- rhombohedral Fr2LiCr3F12 (francium lithium chromium fluoride) (No. 166): r2SCAN+U effective mass of electrons in the (001) plane 2.5 m0
- rhombohedral Mg3(BO3)2 (No. 167): r2SCAN shifted to the HSE06 gap photon energy at which the direct absorption coefficient reaches 1 μm⁻¹ 6.90 eV, calculated optical absorption onset relative to Eg 0.95 eV, photon energy at which the direct absorption coefficient reaches 10 μm⁻¹ 7.47 eV, direct optical absorption coefficient α at λ = 589 nm 0.00 per μm, ideal solar cell efficiency for a 0.5 μm thick absorber with direct absorption only 0.0 %
- Sr2NiCu3 (Fmmm): r²SCAN ħω_p 3.96 eV, root mean square (RMS) electron velocity on the Fermi surface 5.29 ×10⁵ m/s, ρ·λ 17.7 ×10⁻¹⁶ Ω m², minimum plasma frequency 3.67 eV, max. plasma freq. 4.21 eV, best-axis ρλ 15.0 ×10⁻¹⁶ Ω m²
- tetragonal K3Hg2Cl2F5 (No. 139): r²SCAN average volume per atom 20.9 Å³/atom
- Mg2CrWO6 (P1): r2SCAN+U magnitude of the spin contribution to the chromium magnetic moment in the presence of SOC 2.45 μB, magnitude of the spin contribution to the tungsten magnetic moment in the presence of SOC 0.39 μB
- cubic Ba4MnTa3O12 (barium manganese tantalum oxide) (No. 229): r2SCAN+U net spin moment 0.20 μB/atom
- orthorhombic CsAg2TaS4 (cesium silver tantalum sulfide) (No. 40): r2SCAN+rVV10 shifted to the HSE06 gap photon energy at which the direct absorption coefficient reaches 1 μm⁻¹ 3.30 eV, calculated optical absorption onset relative to Eg 0.16 eV, photon energy at which the direct absorption coefficient reaches 10 μm⁻¹ 3.50 eV, direct optical absorption coefficient α at λ = 589 nm 0.00 per μm, ideal solar cell efficiency for a 0.5 μm thick absorber with direct absorption only 2.2 %
- C16H22STi (P-1): r2SCAN+rVV10 formation energy per atom -0.10 eV per atom
- Ca8AgAu2 (Cm): r²SCAN DOS at EF with SOC 0.76 per eV per atom
- orthorhombic intermetallic Pd2PtCu (No. 63): r²SCAN net spin moment 0.16 μB/atom
- orthorhombic CoFeF5 (cobalt iron fluoride) (No. 71): r2SCAN+U mass density 3.82 g/cm^3
- monoclinic CaCe(CO3)2F (No. 15): r2SCAN+U net spin moment 0.09 μB/atom